crystal, system, theory, remark, Zr 3d5/2 core-level shift with respect to the substrate line [eV]
hydroxylated m-ZrO2(-111) slab with 4.5 bridge-bonded OH per nm² of surface, surface Zr atom (bonded to 6 O; 1.7 Å below the surface's top heavy atom; one of 3 alike), HSE06 ΔSCF on r²SCAN+rVV10 geometries, "its lab check passed, but had no case like this; less sure for a transition metal in a compound", -0.23